Calculated properties

| Compound | Symmetry | System | Method | Result |
|---|---|---|---|---|
| MgAu2F8 | P21/c | O on F's site, site 4e at 0.07 0.1 0.19, in the growth that favours it most | r2SCAN with HSE06 band edges | defect formation energy ΔH_D,q (q = +1, E_F = E_V) 2.09 eV; defect formation energy ΔH_D,q (q = 0, E_F = E_V) 2.15 eV; defect formation energy ΔH_D,q (q = -1, E_F = E_V) 5.72 eV |
| CuAu-type GaInAs₂ | - | vacancy–sulfur complex (V_As–S_As), long-range-ordered alloy | HSE06 | pairing energy (p-type limit, E_F = E_v, positive = bound) -0.06 eV; pairing energy (E_F = E_v + E_g/2, positive = bound) -0.06 eV; pairing energy (n-type limit, E_F = E_c, positive = bound) 0.02 eV; pairing energy (neutral pair from neutral constituents, positive = bound) 0.02 eV |
| CaGe₄O₉ | C2 | nitrogen at the oxygen position, on the 2a site, fractional coordinates 0, 0.23, 0 | r2SCAN with HSE06 band edges | number of unpaired electrons (q = +3) 0.00; number of unpaired electrons (q = +1) 0.00; number of unpaired electrons (q = 0) 1; number of unpaired electrons (q = -1) 0.00 |
| Al₃GaO₆ | P1̄ | pair of Al_Ga and Ga_Al antisite defects, charge: 0 | r2SCAN | total energy change on exchanging the positions of two nearby atoms 0.01 eV |